Relaxed structures from a DFT study of Cd on Sc's site in ScAl7N8 (Cm)

They can include metastable forms and reference structures, such as a clean host or a free molecule. Learned potentials proposed many of the starting structures, and made any amorphous part.

A periodic cell (Al28CdN32Sc3, charge -1), relaxed in r2SCAN:
64
Lattice="-5.0116 6.3218 5.4805 5.0116 6.3218 -5.4805 -5.0257 6.3218 -5.484" pbc="T T T"
Al 0.014 11.043 -8.223
N -0.64 9.473 -7.411
Al -2.521 9.481 -7.323
Al -2.442 12.643 -7.305
N -0.528 12.643 -7.3
Al -2.521 15.806 -7.323
Al -0.015 6.321 -5.455
N 1.929 6.322 -5.465
Al -4.999 9.468 -5.45
N -3.041 9.481 -5.465
Sc -0.003 9.48 -5.485
N 2.061 9.488 -5.489
N -2.948 12.643 -5.478
Al -5 15.819 -5.45
N -3.042 15.806 -5.465
N -0.568 7.825 -4.478
Al -2.455 7.887 -4.538
Al 2.548 7.903 -4.543
N -5.607 10.982 -4.505
Al -2.467 11.073 -4.535
N -0.586 11.146 -4.504
Al -2.467 14.213 -4.535
N -5.607 14.305 -4.505
N -5.647 8.065 -4.449
N -5.647 17.22 -4.448
N -3.083 4.727 -2.727
Al 0.031 4.757 -2.724
N 1.932 4.758 -2.712
Al -4.998 7.922 -2.743
N -3.083 7.916 -2.727
Al 0.031 7.886 -2.724
N 1.932 7.884 -2.712
Al -4.992 11.04 -2.744
N -3.09 11.039 -2.73
Al 0.02 11.091 -2.729
Al -4.991 14.246 -2.744
N -3.09 14.248 -2.73
N -0.681 12.643 -2.036
N -0.636 6.322 -1.936
N -5.652 9.492 -1.931
N -5.523 12.643 -1.85
Al -2.439 3.161 -1.829
N -0.523 3.16 -1.823
Al -2.519 6.322 -1.847
Al -2.44 9.482 -1.829
N -0.524 9.483 -1.823
Al -7.44 12.643 -1.836
Al -2.523 12.643 -1.832
Al -4.989 6.321 0.029
N -3.035 6.322 0.014
Sc 0.003 6.322 -0.005
Sc -5.016 9.485 -0.004
N -2.952 9.478 -0.009
Cd -9.956 12.642 -0.023
N -7.772 12.643 -0.008
Al -2.463 4.725 0.942
Al -2.463 7.919 0.941
Al -7.466 11.077 0.943
Al -2.464 11.062 0.937
N -5.597 7.818 0.977
N -5.58 11.139 1.003
N -3.076 4.755 2.753
Al -4.991 7.873 2.751
N -3.076 7.888 2.752

A periodic cell (Al28CdN32Sc3, charge +1, atomic moments summing to 1.5 μB), relaxed in r2SCAN with forces of up to 0.17 eV/Å left:
64
Lattice="-5.0116 6.3218 5.4805 5.0116 6.3218 -5.4805 -5.0257 6.3218 -5.484" pbc="T T T"
Al 0.048 11.062 -8.175
N -0.645 9.492 -7.442
Al -2.528 9.483 -7.33
Al -2.45 12.644 -7.299
N -0.529 12.645 -7.299
Al -2.526 15.805 -7.33
N -2.814 6.323 -5.45
Al 0.02 6.322 -5.455
N 1.961 6.321 -5.476
Al -4.967 9.503 -5.487
N -3.029 9.476 -5.466
Sc -0.014 9.483 -5.497
N 2.064 9.477 -5.483
N -2.966 12.644 -5.48
Al -4.967 15.784 -5.49
N -3.03 15.811 -5.466
N -0.567 7.815 -4.49
Al -2.442 7.916 -4.51
Al 2.502 7.899 -4.543
N -5.615 10.954 -4.498
Al -2.472 11.082 -4.537
N -0.588 11.148 -4.507
Al -2.474 14.204 -4.535
N -5.616 14.334 -4.499
N -5.631 8.07 -4.436
N -5.637 17.215 -4.438
N -3.071 4.73 -2.717
Al 0.034 4.761 -2.727
N 1.94 4.758 -2.721
Al -4.963 7.907 -2.695
N -3.069 7.914 -2.717
Al 0.035 7.882 -2.729
N 1.942 7.885 -2.721
Al -4.991 11.04 -2.741
N -3.094 11.04 -2.732
Al 0.023 11.077 -2.745
Al -4.992 14.248 -2.742
N -3.095 14.245 -2.731
N -5.655 9.476 -1.957
N -0.682 12.639 -2.022
N -0.618 6.321 -1.934
Al -7.456 12.644 -1.851
Al -2.538 12.642 -1.854
Al -2.437 3.152 -1.826
N -0.52 3.157 -1.827
Al -2.497 6.322 -1.834
Al -2.438 9.49 -1.825
N -0.52 9.484 -1.828
N -5.544 12.644 -1.829
Al -4.979 6.321 0.033
N -3.028 6.321 0.017
Sc -0.012 6.321 0.004
Sc -5.03 9.479 -0.013
N -2.953 9.486 -0.002
Al -2.474 4.724 0.945
Al -2.476 7.919 0.944
Al -2.515 11.064 0.937
N -5.602 7.813 0.977
Al -7.455 11.05 0.97
N -5.58 11.15 0.99
Al -4.988 7.885 2.738
N -3.08 4.757 2.76
N -3.081 7.887 2.76
Cd -4.964 6.325 5.411

A periodic cell (Al28CdN32Sc3, charge +3), relaxed in r2SCAN with forces of up to 1.06 eV/Å left:
64
Lattice="-5.0116 6.3218 5.4805 5.0116 6.3218 -5.4805 -5.0257 6.3218 -5.484" pbc="T T T"
N -0.997 11.962 -9.516
N -0.994 13.308 -9.519
Al 0.054 11.163 -8.037
N -0.615 9.538 -7.492
Al -2.476 9.479 -7.385
Al -2.445 12.644 -7.205
N -0.513 12.642 -7.055
Al -4.822 9.733 -5.688
Al -4.824 15.57 -5.681
N 2.112 9.413 -5.475
N -3 9.466 -5.498
Sc 0.007 9.498 -5.521
N -3 15.823 -5.499
N -3.03 12.644 -5.428
Al 2.295 7.79 -4.575
N -0.541 7.839 -4.511
Al -2.41 7.902 -4.527
N -5.59 10.865 -4.529
Al -2.443 11.095 -4.52
N -0.571 11.128 -4.49
Al -2.446 14.196 -4.522
N -5.593 14.434 -4.525
Al 0.028 4.796 -2.762
Al 0.03 7.854 -2.758
Al -4.95 11.003 -2.777
Al 0.035 11.074 -2.755
Al -4.952 14.287 -2.773
N -3.088 4.744 -2.741
N 1.94 4.782 -2.698
N -3.086 7.901 -2.741
N 1.94 7.862 -2.697
N -3.072 11.024 -2.746
N -3.074 14.264 -2.747
Al -4.957 7.799 -2.556
N -0.713 12.649 -2.057
N -5.626 9.427 -2.021
N -5.523 12.644 -1.964
N -0.516 3.175 -1.872
N -0.613 6.324 -1.918
Al -7.489 9.486 -1.905
N -0.517 9.473 -1.867
Al -7.396 12.643 -1.919
Al -2.575 12.644 -1.87
Al -2.441 3.146 -1.838
Al -2.489 6.323 -1.829
Al -2.441 9.499 -1.836
Cd -9.737 12.706 -0.3
Al -5.129 12.646 -0.071
N -3.237 12.643 -0.095
N -2.947 6.322 0.049
Sc -5.012 9.475 -0.047
N -2.908 9.551 0.005
N -7.7 12.647 -0.022
Sc -0.081 6.329 0.053
Al -4.909 6.322 0.158
Al -2.45 4.675 0.94
Al -2.454 7.972 0.939
Al -2.715 11.172 0.902
N -5.584 7.842 0.981
Al -7.431 11.068 0.951
N -5.559 11.133 0.967
N -3.066 4.747 2.739
Al -4.979 7.897 2.713
N -3.069 7.897 2.739

A periodic cell (Al28CdN32Sc3, charge +3, atomic moments summing to 1.4 μB), relaxed in r2SCAN with forces of up to 0.64 eV/Å left:
64
Lattice="-5.0116 6.3218 5.4805 5.0116 6.3218 -5.4805 -5.0257 6.3218 -5.484" pbc="T T T"
N -0.902 11.95 -9.6
N -0.911 13.271 -9.588
Al 0.056 11.147 -8.034
N -0.627 9.537 -7.5
Al -2.494 9.482 -7.38
Al -2.463 12.644 -7.222
N -0.525 12.643 -7.09
Al -4.829 9.712 -5.677
Al -4.833 15.595 -5.67
N 2.113 9.411 -5.461
N -3.007 9.462 -5.492
Sc 0.006 9.493 -5.528
N -3.008 15.831 -5.493
N -3.023 12.646 -5.432
N -0.531 7.844 -4.502
Al 2.269 7.809 -4.525
Al -2.406 7.905 -4.521
N -5.59 10.869 -4.534
Al -2.448 11.094 -4.521
N -0.573 11.124 -4.507
Al -2.45 14.2 -4.523
N -5.593 14.431 -4.531
Al -4.953 11.006 -2.783
Al 0.029 11.078 -2.766
Al -4.953 14.284 -2.779
N -3.093 4.741 -2.729
Al 0.014 4.787 -2.745
N 1.907 4.776 -2.68
N -3.092 7.904 -2.732
Al 0.014 7.864 -2.739
N 1.907 7.87 -2.678
N -3.078 11.029 -2.743
N -3.078 14.263 -2.744
Al -4.954 7.815 -2.551
N -0.724 12.649 -2.091
N -5.64 9.426 -2.03
N -5.51 12.644 -1.955
N -0.525 3.166 -1.859
N -0.624 6.324 -1.911
Al -7.508 9.487 -1.9
N -0.527 9.486 -1.856
Al -7.381 12.644 -1.916
Al -2.574 12.647 -1.86
Al -2.439 3.134 -1.829
Al -2.491 6.322 -1.825
Al -2.44 9.513 -1.83
Cd -9.678 12.698 -0.377
Sc -5.012 9.481 -0.053
Al -5.126 12.646 -0.059
N -3.208 12.644 -0.054
N -2.967 6.324 0.044
N -2.907 9.553 0.015
N -7.654 12.648 -0.015
Al -4.928 6.325 0.14
Sc -0.072 6.329 0.054
Al -2.451 4.683 0.944
Al -2.453 7.965 0.943
N -5.586 7.849 0.967
Al -7.425 11.068 0.958
N -5.549 11.129 0.975
Al -2.734 11.153 0.951
N -3.068 4.752 2.74
Al -4.985 7.898 2.705
N -3.069 7.895 2.739

A periodic cell (Al28CdN32Sc3, atomic moments summing to 0.7 μB), relaxed in r2SCAN with forces of up to 0.21 eV/Å left:
64
Lattice="-5.0116 6.3218 5.4805 5.0116 6.3218 -5.4805 -5.0257 6.3218 -5.484" pbc="T T T"
Al 0.028 11.05 -8.196
N -0.636 9.48 -7.416
Al -2.518 9.481 -7.325
Al -2.448 12.643 -7.295
N -0.53 12.641 -7.29
N -2.794 6.334 -5.484
Al -0.014 6.326 -5.459
N 1.934 6.319 -5.471
Al -4.969 9.478 -5.486
N -3.029 9.477 -5.461
Sc -0.005 9.491 -5.485
N 2.07 9.481 -5.482
N -2.958 12.649 -5.472
Al -4.985 15.828 -5.459
N -3.035 15.821 -5.462
N -0.552 7.832 -4.477
Al -2.432 7.891 -4.534
Al 2.495 7.892 -4.538
N -5.607 10.947 -4.505
Al -2.465 11.081 -4.533
N -0.583 11.159 -4.497
Al -2.467 14.22 -4.535
N -5.608 14.334 -4.501
N -5.66 8.062 -4.432
N -5.66 17.25 -4.429
N -3.077 4.733 -2.723
Al 0.032 4.762 -2.724
N 1.931 4.76 -2.704
Al -4.968 7.9 -2.703
N -3.069 7.917 -2.728
Al 0.037 7.892 -2.718
N 1.939 7.889 -2.705
Al -4.981 11.043 -2.746
N -3.085 11.04 -2.73
Al 0.03 11.098 -2.731
Al -4.984 14.251 -2.741
N -3.087 14.252 -2.731
N -5.653 9.479 -1.965
N -0.677 12.659 -2.022
N -0.624 6.327 -1.929
N -5.522 12.643 -1.854
Al -2.439 3.162 -1.829
N -0.523 3.157 -1.828
Al -2.505 6.324 -1.841
Al -7.537 9.492 -1.842
Al -2.431 9.49 -1.826
N -0.515 9.496 -1.819
Al -2.527 12.648 -1.841
Al -7.437 12.652 -1.834
Al -4.978 6.33 0.035
N -3.024 6.326 0.017
Sc -0.004 6.325 0.005
Sc -5.023 9.492 -0.017
N -2.955 9.488 -0.008
Cd -9.953 12.628 -0.048
Al -2.466 4.726 0.943
Al -2.466 7.928 0.941
Al -7.461 11.09 0.949
Al -2.498 11.066 0.949
N -5.596 7.828 0.97
N -5.578 11.145 1
Al -4.983 7.881 2.737
N -3.07 4.763 2.755
N -3.072 7.891 2.751

A periodic cell (Al28CdN32Sc3, charge +2, atomic moments summing to 0.7 μB), relaxed in r2SCAN with forces of up to 0.27 eV/Å left:
64
Lattice="-5.0116 6.3218 5.4805 5.0116 6.3218 -5.4805 -5.0257 6.3218 -5.484" pbc="T T T"
N -0.907 11.922 -9.581
N -0.911 13.365 -9.578
Al 0.039 11.178 -8.074
N -0.623 9.544 -7.495
Al -2.493 9.491 -7.377
Al -2.446 12.646 -7.238
N -0.52 12.645 -7.065
Al -4.853 9.686 -5.664
Al -4.853 15.607 -5.663
N 2.125 9.407 -5.46
N -3.018 9.461 -5.49
Sc 0.023 9.483 -5.528
N -3.018 15.83 -5.49
N -3.014 12.646 -5.437
N -0.556 7.842 -4.503
Al 2.37 7.777 -4.541
Al -2.423 7.898 -4.523
N -5.591 10.874 -4.529
Al -2.449 11.088 -4.527
N -0.572 11.116 -4.507
Al -2.449 14.203 -4.527
N -5.592 14.418 -4.528
Al 0.025 4.785 -2.75
Al -4.962 11.004 -2.773
Al 0.027 11.075 -2.766
Al -4.962 14.288 -2.773
N -3.088 4.738 -2.727
N 1.911 4.775 -2.687
N -3.088 7.911 -2.727
Al 0.025 7.864 -2.749
N 1.911 7.874 -2.686
N -3.083 11.027 -2.748
N -3.084 14.264 -2.747
Al -4.973 7.79 -2.593
N -0.719 12.646 -2.094
N -5.634 9.425 -2.016
N -5.521 12.646 -1.953
N -0.53 3.163 -1.862
N -0.628 6.324 -1.919
Al -7.504 9.48 -1.896
N -0.529 9.486 -1.861
Al -7.398 12.646 -1.906
Al -2.574 12.645 -1.864
Al -2.443 3.141 -1.83
Al -2.501 6.324 -1.827
Al -2.442 9.507 -1.83
Cd -9.739 12.653 -0.325
N -3.225 12.646 -0.077
Sc -0.06 6.324 0.038
Sc -4.989 9.487 -0.048
N -2.886 9.561 0.021
N -7.691 12.646 -0.022
Al -5.12 12.646 -0.049
Al -4.927 6.324 0.145
N -2.962 6.324 0.052
Al -2.451 4.68 0.945
Al -2.452 7.967 0.945
Al -2.64 11.192 0.938
N -5.584 7.854 0.972
Al -7.437 11.072 0.958
N -5.569 11.128 0.977
N -3.071 4.749 2.742
Al -4.985 7.895 2.713
N -3.071 7.898 2.742

A periodic cell (Al28CdN32Sc3, charge +2, atomic moments summing to 2.2 μB), relaxed in r2SCAN with forces of up to 0.13 eV/Å left:
64
Lattice="-5.0116 6.3218 5.4805 5.0116 6.3218 -5.4805 -5.0257 6.3218 -5.484" pbc="T T T"
Al 0.046 11.061 -8.171
N -0.641 9.493 -7.438
Al -2.522 9.491 -7.332
Al -2.459 12.644 -7.302
N -0.534 12.644 -7.299
Al -2.519 15.795 -7.332
N -2.813 6.321 -5.479
Al 0.04 6.323 -5.459
N 1.987 6.321 -5.472
Al -4.961 9.519 -5.491
N -3.026 9.482 -5.47
Sc -0.028 9.494 -5.493
N 2.049 9.482 -5.481
N -2.972 12.643 -5.482
Al -4.963 15.768 -5.491
N -3.028 15.806 -5.472
N -0.577 7.81 -4.5
Al -2.448 7.933 -4.509
Al 2.492 7.912 -4.54
N -5.611 10.954 -4.492
Al -2.485 11.088 -4.536
N -0.597 11.168 -4.477
Al -2.487 14.2 -4.538
N -5.614 14.334 -4.49
N -5.636 8.082 -4.448
N -5.636 17.205 -4.447
N -3.077 4.733 -2.725
Al 0.028 4.769 -2.731
N 1.934 4.758 -2.725
Al -4.966 7.905 -2.691
N -3.077 7.911 -2.725
Al 0.029 7.871 -2.729
N 1.934 7.886 -2.726
Al -4.983 11.036 -2.739
N -3.082 11.042 -2.726
Al 0.058 11.027 -2.745
Al -4.984 14.25 -2.738
N -3.084 14.243 -2.727
N -0.662 12.643 -2.054
N -5.65 9.472 -1.954
N -0.627 6.32 -1.935
Al -7.428 12.644 -1.881
Al -2.573 12.644 -1.85
Al -2.447 3.161 -1.823
N -0.525 3.167 -1.823
Al -2.504 6.321 -1.835
Al -2.444 9.481 -1.823
N -0.522 9.477 -1.826
N -5.526 12.642 -1.825
Al -4.972 6.321 0.03
N -3.027 6.322 0.02
Sc -0.018 6.325 0.001
Sc -5.041 9.467 -0.006
N -2.964 9.484 -0.002
Cd -10.007 12.642 -0.015
Al -2.468 4.723 0.94
Al -2.471 7.921 0.941
Al -2.52 11.052 0.941
N -5.611 7.794 1.003
Al -7.46 11.03 0.971
N -5.589 11.156 0.979
Al -4.956 7.939 2.735
N -3.066 4.753 2.762
N -3.069 7.889 2.762

A periodic cell (Al28CdN32Sc3, charge -3), relaxed in r2SCAN with forces of up to 0.18 eV/Å left:
64
Lattice="-5.0116 6.3218 5.4805 5.0116 6.3218 -5.4805 -5.0257 6.3218 -5.484" pbc="T T T"
Al 0.016 11.066 -8.259
N -0.628 9.48 -7.434
Al -2.5 9.478 -7.328
Al -2.431 12.645 -7.286
N -0.517 12.644 -7.276
Al -0.201 6.316 -5.458
N 1.829 6.322 -5.469
Cd -4.807 6.351 -5.487
N -3.007 9.488 -5.465
Sc -0.021 9.502 -5.487
N 2.029 9.493 -5.506
Sc -5.008 12.641 -5.471
N -2.933 12.645 -5.461
N -3.016 15.805 -5.462
Al -4.982 9.374 -5.446
Al -4.988 15.899 -5.45
Al -2.462 7.841 -4.574
Al 2.458 7.889 -4.54
N -5.589 10.941 -4.55
Al -2.441 11.075 -4.523
N -0.565 11.166 -4.483
Al -2.441 14.214 -4.522
N -5.588 14.343 -4.549
N -0.518 7.914 -4.411
N -5.773 8.078 -4.41
N -5.738 17.237 -4.435
Al -4.999 7.904 -2.774
Al -4.98 11.019 -2.789
Al -4.977 14.267 -2.79
N -3.067 4.73 -2.729
Al 0.049 4.731 -2.679
N 1.938 4.766 -2.676
N -3.069 7.914 -2.726
Al 0.037 7.907 -2.685
N 1.924 7.878 -2.668
N -3.09 11.012 -2.742
Al 0.023 11.122 -2.683
N -3.087 14.276 -2.741
N -5.457 12.644 -2.012
N -0.777 12.639 -2.037
Al -2.507 6.322 -1.852
N -0.627 6.318 -1.918
N -5.641 9.49 -1.939
Al -7.413 12.643 -1.856
N -0.524 3.142 -1.796
Al -2.435 3.162 -1.825
Al -7.514 9.487 -1.845
Al -2.434 9.482 -1.83
N -0.523 9.502 -1.801
Al -2.593 12.643 -1.822
N -7.139 12.625 -0.057
Al -4.965 6.322 0.047
N -3.013 6.321 0.012
Sc -5.012 9.457 -0.002
N -2.963 9.477 -0.024
Al -2.444 4.7 0.925
Al -2.44 7.94 0.923
Al -7.442 11.1 0.922
Al -2.531 11.084 0.934
N -5.576 7.799 1.003
N -5.511 11.039 1.075
N -3.058 4.747 2.727
N -3.053 7.896 2.724
Al -4.985 7.839 2.808

A periodic cell (Al56CdN64Sc7, charge -1), relaxed in r2SCAN:
128
Lattice="-10.0372 -6.3218 -0.0035 10.0372 -6.3218 0.0035 0.0141 -6.3218 10.9645" pbc="T T T"
Al 0.028 -9.496 0.038
N 1.991 -9.483 0.018
Al -5.002 -6.322 0.027
N -3.037 -6.322 0.013
Al 5.037 -6.322 0.035
N 6.962 -6.322 0.018
N 1.991 -3.161 0.018
Al 0.028 -3.147 0.038
Al -2.453 -11.061 0.938
Al 2.581 -11.079 0.944
Al -7.456 -7.886 0.941
Al -2.469 -7.919 0.942
Al 2.545 -7.889 0.946
Al 7.584 -7.905 0.941
Al 2.545 -4.754 0.946
Al -2.47 -4.725 0.942
N -0.615 -10.896 1.035
N -0.584 -7.983 0.991
N -5.564 -7.829 0.999
N 4.423 -7.808 0.999
N -5.564 -4.814 0.999
N 4.423 -4.835 0.998
N -0.585 -4.66 0.99
N -0.616 -1.747 1.034
Al -4.989 -11.083 2.749
Al 0.035 -11.046 2.736
Al 0.035 -1.597 2.736
N -3.088 -11.079 2.76
N 1.953 -11.05 2.757
N -8.084 -7.915 2.753
Al -4.97 -7.889 2.752
N -3.064 -7.888 2.764
Al 0.026 -7.924 2.751
N 1.937 -7.918 2.759
Al 5.048 -7.882 2.752
N 6.949 -7.887 2.764
Al -4.97 -4.755 2.752
N -3.065 -4.756 2.764
Al 0.026 -4.72 2.751
N 1.937 -4.726 2.759
N -5.632 -6.322 3.545
Al 2.516 -12.644 3.638
Al -2.5 -9.489 3.641
N -0.619 -9.481 3.562
Al 7.537 -9.477 3.645
Al 2.502 -6.322 3.643
N 4.384 -6.322 3.551
N -0.62 -3.162 3.561
Al -2.434 -12.644 3.652
N -0.517 -12.644 3.667
Al -7.456 -9.48 3.654
N -5.538 -9.483 3.664
Al 2.582 -9.485 3.658
N 4.5 -9.483 3.668
Al -2.429 -6.322 3.664
N -0.515 -6.321 3.668
Sc 0.005 -15.803 5.484
N -2.948 -12.644 5.48
Al 0.038 -12.644 5.506
N 1.994 -12.644 5.499
Sc 5.023 -12.644 5.486
N -7.959 -9.483 5.48
Al -4.979 -9.483 5.509
N -3.028 -9.484 5.499
Sc 0.005 -9.485 5.484
N 2.078 -9.483 5.484
Al 5.059 -9.482 5.512
N 7.009 -9.482 5.503
N -2.944 -6.322 5.487
Al 0.038 -6.322 5.517
N 1.994 -6.322 5.501
Sc 5.019 -6.322 5.481
Al -2.457 -14.209 6.425
Al 2.559 -14.239 6.428
Al -2.457 -11.079 6.425
Al 7.584 -11.076 6.437
Al -7.478 -11.049 6.429
Al 2.559 -11.048 6.428
Al -2.454 -7.889 6.433
Al 2.559 -7.917 6.433
N -0.576 -14.127 6.47
N -0.576 -11.161 6.47
N -5.593 -10.969 6.466
N 4.441 -10.97 6.471
N -5.596 -7.995 6.467
N 4.445 -7.996 6.469
N -0.572 -7.817 6.463
N -0.572 -4.827 6.463
Al -4.97 -14.245 8.224
N -3.064 -14.243 8.233
Al 0.031 -14.209 8.231
N 1.942 -14.209 8.238
N -8.084 -11.08 8.235
Al 0.031 -11.078 8.231
N 1.942 -11.079 8.239
Al -4.971 -11.043 8.224
N -3.064 -11.045 8.233
Al 5.054 -11.043 8.233
N 6.954 -11.045 8.24
Al -4.983 -7.922 8.229
N -3.084 -7.921 8.236
Al 0.037 -7.872 8.24
N 1.953 -7.886 8.239
Al 0.038 -4.772 8.24
N -0.658 -6.322 8.937
N -0.624 -12.644 9.024
N -5.642 -9.486 9.021
N 4.396 -9.479 9.024
Al -2.426 -15.809 9.14
N -0.511 -15.802 9.144
Al 2.512 -15.81 9.127
Al -7.421 -12.644 9.138
N -5.499 -12.644 9.12
Al -2.51 -12.644 9.122
Al 2.586 -12.644 9.14
N 4.497 -12.644 9.142
Al 7.542 -12.644 9.137
Al -2.427 -9.478 9.14
N -0.511 -9.486 9.144
Al 2.511 -9.478 9.127
Cd -9.941 -12.643 10.95
N -2.945 -15.804 10.957
Sc 5.03 -15.793 10.961
N -7.757 -12.644 10.96
Sc 0.006 -12.644 10.958
N 2.076 -12.644 10.963
N -2.946 -9.484 10.957
Sc 5.031 -9.494 10.961

A periodic cell (Al56CdN64Sc7, charge +1, atomic moments summing to 1.5 μB), relaxed in r2SCAN with forces of up to 0.12 eV/Å left:
128
Lattice="-10.0372 -6.3218 -0.0035 10.0372 -6.3218 0.0035 0.0141 -6.3218 10.9645" pbc="T T T"
N -2.947 -9.494 -0.002
N 1.994 -9.49 0.018
N -7.838 -6.321 0.029
Al -4.965 -6.321 0.034
N -3.013 -6.322 0.02
Sc -0.016 -6.321 0.003
N 2.057 -6.321 0.003
Al 5.026 -6.321 0.025
N 6.98 -6.322 0.013
N 1.993 -3.152 0.017
Al -2.509 -11.067 0.944
Al -2.463 -7.926 0.946
Al 2.551 -7.885 0.95
Al 7.525 -7.9 0.947
Al 2.551 -4.757 0.949
Al -2.465 -4.718 0.946
Al 2.579 -11.047 0.98
N -0.575 -8.017 0.981
Al -7.459 -7.917 0.975
N -5.582 -7.809 0.992
N 4.432 -7.81 0.99
N -5.581 -4.833 0.992
N 4.432 -4.831 0.989
N -0.576 -4.624 0.98
N -0.601 -10.903 1.055
N -0.605 -1.743 1.052
Al 0.039 -7.926 2.746
Al 0.039 -4.716 2.745
N -3.086 -11.084 2.756
Al 0.063 -11.059 2.795
N 1.955 -11.051 2.772
Al -9.974 -7.901 2.79
N -8.083 -7.912 2.767
Al -4.974 -7.886 2.759
N -3.069 -7.892 2.754
N 1.944 -7.92 2.76
Al 5.042 -7.88 2.753
N 6.951 -7.881 2.76
Al -4.973 -4.756 2.759
N -3.069 -4.752 2.754
Al 5.042 -4.762 2.752
N 1.943 -4.722 2.759
N -0.629 -9.493 3.534
N -5.629 -6.321 3.546
N 4.387 -6.321 3.548
N -0.629 -3.147 3.53
Al -2.517 -9.489 3.64
Al 7.52 -9.476 3.643
N -0.513 -6.32 3.646
Al 2.506 -6.321 3.645
Al -2.441 -12.644 3.664
N -0.516 -12.642 3.677
Al 2.534 -12.643 3.659
Al -7.446 -9.487 3.667
N -5.533 -9.485 3.664
Al 2.592 -9.477 3.671
N 4.505 -9.479 3.668
Al -2.43 -6.322 3.655
N -2.946 -12.645 5.483
Al 0.045 -12.645 5.528
N 1.995 -12.644 5.505
Sc 5.024 -12.644 5.49
N -7.972 -9.485 5.482
Al -4.977 -9.486 5.513
N -3.024 -9.489 5.496
Sc -0.003 -9.491 5.477
N 2.067 -9.481 5.485
Al 5.061 -9.48 5.517
N 7.015 -9.479 5.5
Sc 10.032 -9.477 5.48
N -2.943 -6.322 5.476
Al 0.039 -6.323 5.5
N 1.991 -6.322 5.497
Sc 5.019 -6.322 5.481
Al -2.461 -14.208 6.429
Al 2.56 -14.242 6.429
Al -7.481 -11.051 6.423
Al -2.461 -11.08 6.429
Al 7.577 -11.078 6.425
Al 2.561 -11.046 6.429
Al -2.46 -7.89 6.42
Al 2.558 -7.915 6.426
N -0.575 -7.817 6.449
N -0.575 -14.131 6.477
N -0.576 -11.159 6.476
N -5.597 -10.972 6.473
N 4.442 -10.966 6.472
N -5.596 -7.999 6.467
N 4.441 -7.993 6.477
N -0.575 -4.83 6.452
N -3.068 -14.238 8.242
Al 0.042 -14.207 8.231
N 1.948 -14.213 8.241
N -8.091 -11.082 8.24
N -3.069 -11.051 8.242
Al 0.042 -11.083 8.23
N 1.948 -11.075 8.241
Al -4.975 -11.04 8.228
Al 5.053 -11.044 8.229
N 6.957 -11.045 8.234
Al -4.985 -7.923 8.224
N -3.081 -7.924 8.229
Al 0.036 -7.885 8.208
N 1.947 -7.885 8.243
Al 5.063 -7.926 8.231
Al 0.037 -4.762 8.211
N -0.664 -6.326 8.932
N -0.611 -12.645 9.033
N -5.637 -9.485 9.026
N 4.401 -9.482 9.03
Al -2.43 -15.811 9.133
N -0.51 -15.813 9.139
Al 2.523 -15.807 9.119
Al -7.435 -12.645 9.108
Al -2.497 -12.645 9.122
Al 2.584 -12.644 9.14
N 4.5 -12.644 9.143
Al 7.515 -12.646 9.112
Al -2.432 -9.478 9.132
N -0.511 -9.477 9.136
Al 2.523 -9.482 9.119
N -5.522 -12.644 9.155
Cd 0.038 -6.318 10.896
Al 0.074 -15.795 10.959
Sc 5.026 -15.797 10.959
N -2.935 -9.473 10.962
Al 0.074 -9.493 10.954
Sc 5.03 -9.488 10.959
